First-principles data

## the reaction MoH(Cp)* → Mo(Cp)* + H* on Mo(111)
optB88-vdW//rev-vdW-DF2 results
remark: the same calculation in rev-vdW-DF2 missed its lab check
activation energy from the adsorbed reactant: 0.12 eV

## surface dissociation step CH3N(CH2)CH3* + * → CH3N(CH)CH3* + H* on Al/Co-terminated CoAl(110)
r2SCAN+rVV10//rev-vdW-DF2 results
remark: the same calculation in rev-vdW-DF2 missed its lab check; the slab's lower magnetic state isn't used
activation energy from the adsorbed reactant: 0.25 eV

## breakdown of CH2CNCH2 already adsorbed on Al/Rh-terminated RhAl(110) into CH2N* and CH2C*
optB88-vdW//rev-vdW-DF2 results
remark: the same calculation in rev-vdW-DF2 missed its lab check
activation energy from the adsorbed reactant: 1.08 eV

## the reaction CH2CHC* → CHCHC* + H* on Mo/N-terminated β-Mo2N(001)
r2SCAN+rVV10//rev-vdW-DF2 results
remark: the same calculation in rev-vdW-DF2 missed its lab check; the program warned about an electronic state
activation energy from the adsorbed reactant: 1.68 eV

## SiI2N(CH3)2(ads) → N(CH3)2(ads) + SiI2(ads) on C54-phase TiSi2(111) with Si termination
RPBE//rev-vdW-DF2 results
activation energy from the adsorbed reactant: 0.46 eV

## the reaction Ru(tmm)(CO)2* → Ru(CO)2* + tmm* on Ru/Si-terminated CsCl-type RuSi(110), tmm: trimethylenemethane
rev-vdW-DF2 results
remark: this method missed its lab check; close to its periodic image, so may depend on the cell's size
activation energy from the adsorbed reactant: 1.29 eV

## the reaction CH3C(CH2)O* → CH3C(CH)O* + H* on Ru(0001)
RPBE//rev-vdW-DF2 results
activation energy from the adsorbed reactant: 0.22 eV

## the reaction CH3* → CH2* + H* on Al/Ni-terminated NiAl(110) precovered with 5.3 CH3 per nm², 0.94 nm² cell
r2SCAN+rVV10//rev-vdW-DF2 results
remark: the same calculation in rev-vdW-DF2 missed its lab check on clean surfaces' barriers
activation energy from the adsorbed reactant: 0.85 eV
reverse activation barrier from the separately adsorbed products: 0.57 eV
coverage-induced shift of the transition-state energy from its clean-surface value, both relative to the gas phase: -0.10 eV

## decomposition of adsorbed CH3OH to adsorbed CH3 and adsorbed OH on the Ir(111) surface
RPBE//rev-vdW-DF2 results
activation energy from the adsorbed reactant: 2.28 eV
TS energy vs. gas-phase reactant: 2.24 eV

## the reaction AlH3(N(CH3)3)* → AlH2(N(CH3)3)* + H* on Al-terminated θ-CuAl2(001)
RPBE//rev-vdW-DF2 results
activation energy from the adsorbed reactant: 0.66 eV
TS energy vs. gas-phase reactant: -0.39 eV

## breakdown of CHCCH already adsorbed on N/Ti-terminated TiN(100) into CHC* and CH*
optB88-vdW//rev-vdW-DF2 results
remark: the same calculation in rev-vdW-DF2 missed its lab check
activation energy from the adsorbed reactant: 2.13 eV

## H atom transfer from adsorbed CH3NH to the Si-terminated (112) surface of tetragonal WSi2, leaving CH2NH*
rev-vdW-DF2 results
remark: this method missed its lab check
activation energy from the adsorbed reactant: 1.22 eV